First-principles data

Within HSE06 on r²SCAN geometries, an O atom (bonded to 1 In, 1 Ga and 1 Zn; 3.01 Å from the defect) at an O vacancy with one H 3.9 Å away (charge -1; as H on metal; the missing O was bonded to 1 In, 2 Ga and 1 Zn; the metals nearest to the vacant site are Zn at 1.5 Å, Ga at 1.8 Å, Ga at 2.1 Å, Zn at 2.6 Å and In at 3.6 Å) in amorphous phase of In-Ga-Zn-O with 2:3:1 cation stoichiometry (remark: such values missed their lab check; a learned potential made the glass; metals trap two of the electrons, and in HSE06 such forms are almost never as stable as charge +1; the sign means little, as η is near 1) is found to have a quadrupole coupling C_Q of ¹⁷O of 4.62 MHz.
An O atom (bonded to 4 In; 3.95 Å from the defect) at an O vacancy holding one H (charge +1; as H on metal; the missing O was bonded to 4 In; nearest metals In at 2.0 Å, In at 2.2 Å, In at 2.2 Å, In at 2.3 Å and Ga at 3.3 Å) in amorphous phase of In-Ga-Zn-O with 3:2:1 cation stoichiometry was studied in LAK on r²SCAN geometries (remark: such values missed their lab check; a learned potential made the glass), where its quadrupole coupling C_Q of ¹⁷O equals 2.39 MHz.
Within LAK on r²SCAN geometries, an O atom (bonded to 3 Ga; 2.63 Å from the defect) at an O vacancy holding one H (charge +1; as H on metal; the missing O was bonded to 3 Ga; nearest metals Ga at 1.8 Å, Ga at 2.1 Å, Ga at 2.9 Å, Ga at 3.1 Å and Ga at 3.7 Å) in amorphous gallium-zinc oxide (5:1 Ga:Zn) (remark: such values missed their lab check; a learned potential made the glass; includes a lasting rearrangement of the glass) is found to have a quadrupole coupling C_Q of ¹⁷O of 5.20 MHz.
An O atom (bonded to 3 Ga; 2.85 Å from the defect) at an O vacancy (charge 0; the missing O was bonded to 1 In and 2 Ga; nearest metals Ga at 1.3 Å, In at 1.9 Å, Ga at 2.0 Å, Zn at 3.3 Å and Ga at 3.4 Å) in amorphous phase of In-Ga-Zn-O with 1:4:1 cation stoichiometry was studied in HSE06 on r²SCAN geometries (remark: such values missed their lab check; a learned potential made the glass), where its quadrupole coupling C_Q of ¹⁷O equals 5.98 MHz.
Within LAK on r²SCAN geometries, an O atom (bonded to 2 In and 2 Ga; 2.74 Å from the defect) at an O vacancy with one H 3.4 Å away (charge +1; as H on metal; the missing O was bonded to 1 In and 3 Ga; the metals nearest to the vacant site are Ga at 1.8 Å, Ga at 2.0 Å, Ga at 2.2 Å, In at 2.7 Å and Ga at 3.3 Å) in amorphous indium-gallium oxide (1:2 In:Ga) (remark: such values missed their lab check; a learned potential made the glass) is found to have a quadrupole coupling C_Q of ¹⁷O of -2.01 MHz.
Within LAK on r²SCAN geometries, an O atom (of a hydroxyl; neighbours Zn at 2.01 Å (which has 3 O), Ga at 2.03 Å (4 O), Zn at 2.07 Å (4 O); H at 1.015 Å; 1.01 Å from the defect) at interstitial H (charge -1; as a hydroxyl; nearest metals Zn at 2.4 Å, Zn at 2.5 Å, Ga at 2.6 Å, Zn at 2.7 Å and Ga at 2.9 Å) in amorphous gallium-zinc oxide (1:1 Ga:Zn) (remark: such values missed their lab check; a learned potential made the glass; metals trap two of the electrons) is found to have a quadrupole coupling C_Q of ¹⁷O of -3.99 MHz and a field-gradient asymmetry η of 0.28.
Within HSE06 on r²SCAN geometries, an O atom (bonded to 1 In and 2 Ga at 1.84 to 2.09 Å) in amorphous indium-gallium oxide (2:1 In:Ga) (quenched, defect-free, sample ID 4) (remark: such values missed their lab check; a learned potential made the glass) is found to have a quadrupole coupling C_Q of ¹⁷O of 4.78 MHz.
Within LAK on r²SCAN geometries, an O atom (bonded to 3 In; 2.90 Å from the defect) at an O vacancy holding one H (charge +1; as H on metal; the missing O was bonded to 4 In; nearest metals In at 2.0 Å, In at 2.4 Å, In at 2.5 Å, In at 2.7 Å and Zn at 3.1 Å) in amorphous indium-zinc oxide (5:1 In:Zn) (remark: such values missed their lab check; a learned potential made the glass) is found to have a quadrupole coupling C_Q of ¹⁷O of 2.49 MHz.